Simulation summary

Mn substituting for Ni at the NiAl(110)/Si-terminated 3C-SiC(111) coincidence interface, interfacial solute density of one atom per 1.16 nm², 10:14 surface cells in coincidence at 10.9°, SiC side strained by 1.4% and -0.6% by DFT (r2SCAN) (remark: not checked against measurements; an idealized interface, with no sites tried inside the SiC; may not be fully relaxed) -> free-surface segregation energy from a substitutional site in bulk NiAl (negative if bound) (solute on the NiAl fracture surface) -0.61 eV